Simulation summary

When orthorhombic Be1 H3 O5 P1 (Pna2_1) is calculated with r²SCAN, the mean atoms-in-molecules (AIM) basin volume for Be is 1.4 Å3, the mean atoms-in-molecules (AIM) basin volume for H is 1.4 Å3, the mean atoms-in-molecules (AIM) basin volume for P is 2.7 Å3 and the mean atoms-in-molecules (AIM) basin volume for O is 15.7 Å3.
When rhombohedral Ca1 La2 P1 (R-3m) is calculated with r2SCAN+rVV10, the mean atoms-in-molecules (AIM) basin volume for Ca is 44.3 Å3, the mean atoms-in-molecules (AIM) basin volume for La is 33.8 Å3 and the mean atoms-in-molecules (AIM) basin volume for P is 30.8 Å3.
When monoclinic Na5 Nb1 O5 (C2/c) is calculated with r²SCAN, the mean atoms-in-molecules (AIM) basin volume for Na is 8.8 Å3, the mean atoms-in-molecules (AIM) basin volume for Nb is 10.8 Å3 and the mean atoms-in-molecules (AIM) basin volume for O is 19.1 Å3.
When triclinic Pd13 Sb2 (P-1) is calculated with r²SCAN, the mean atoms-in-molecules (AIM) basin volume for Pd is 15.4 Å3 and the mean atoms-in-molecules (AIM) basin volume for Sb is 16.4 Å3.
When monoclinic Ba1 Mg3 Pt2 (C2/m) is calculated with r²SCAN, the mean atoms-in-molecules (AIM) basin volume for Ba is 28.6 Å3, the mean atoms-in-molecules (AIM) basin volume for Mg is 7.7 Å3 and the mean atoms-in-molecules (AIM) basin volume for Pt is 44.0 Å3.
When orthorhombic Co2 Sc1 Zr3 (Pmc2_1) is calculated with r²SCAN, the mean atoms-in-molecules (AIM) basin volume for Sc is 12.4 Å3, the mean atoms-in-molecules (AIM) basin volume for Zr is 18.6 Å3 and the mean atoms-in-molecules (AIM) basin volume for Co is 23.1 Å3.
We ran r²SCAN on rhombohedral Cr1 Se2 Sn1 (R-3m) and found that its mean atoms-in-molecules (AIM) basin volume for Cr is 10.2 Å3, its mean atoms-in-molecules (AIM) basin volume for Sn is 31.5 Å3 and its mean atoms-in-molecules (AIM) basin volume for Se is 26.8 Å3.
We ran r2SCAN+rVV10 on monoclinic C9H15NO7 (P2_1) and found that its mean atoms-in-molecules (AIM) basin volume for C is 9.4 Å3, its mean atoms-in-molecules (AIM) basin volume for H is 4.2 Å3, its mean atoms-in-molecules (AIM) basin volume for O is 15.4 Å3 and its mean atoms-in-molecules (AIM) basin volume for N is 11.6 Å3.
When Ti2CBi (Pmmn) is calculated with r2SCAN+rVV10, the mean atoms-in-molecules (AIM) basin volume for Ti is 10.7 Å3, the mean atoms-in-molecules (AIM) basin volume for C is 13.3 Å3 and the mean atoms-in-molecules (AIM) basin volume for Bi is 35.7 Å3.
When cubic Ag1 Cu4 Pd1 (F-43m) is calculated with r²SCAN, the mean atoms-in-molecules (AIM) basin volume for Pd is 16.9 Å3, the mean atoms-in-molecules (AIM) basin volume for Cu is 11.4 Å3 and the mean atoms-in-molecules (AIM) basin volume for Ag is 15.9 Å3.
We ran r2SCAN+rVV10 on Tl2ZnSnTe4 (I-42m) and found that its mean atoms-in-molecules (AIM) basin volume for Tl is 28.9 Å3, its mean atoms-in-molecules (AIM) basin volume for Zn is 16.3 Å3, its mean atoms-in-molecules (AIM) basin volume for Sn is 23.4 Å3 and its mean atoms-in-molecules (AIM) basin volume for Te is 38.7 Å3.
We ran r2SCAN+rVV10 on monoclinic Br2 Cs6 F1 I3 (C2/m) and found that its mean atoms-in-molecules (AIM) basin volume for Cs is 40.6 Å3, its mean atoms-in-molecules (AIM) basin volume for I is 61.9 Å3, its mean atoms-in-molecules (AIM) basin volume for Br is 47.5 Å3 and its mean atoms-in-molecules (AIM) basin volume for F is 21.6 Å3.